DFT results

Calculations on MgCd₃S₄ (space group P3m1) (+3% strain applied along the [0001] axis) with r2SCAN yield an energy relative to the unstrained cell of 4.646 meV/atom and a uniaxial stress, positive in tension of 2.071 GPa.

With PBEsol, we obtain for GeC (space group Imm2) (remark: without LO-TO splitting) a highest zone-center phonon of 962 cm-1.

With r2SCAN, we obtain for CuInGa₄Te₈ (space group P4̄2m) a density of 5.606 g/cm³, a mean distance to the nearest neighbour of 2.643 Å, a lattice constant a of 5.971 Å, a lattice constant c of 12.28 Å and a mean distance from the Te site to its 3 nearest neighbours of 2.672 Å.

With PET-OMat-S (machine-learned potential), we obtain for Ca₃La₃Al₂GaSi₃ (space group C2) a volume of 27 Å³/atom.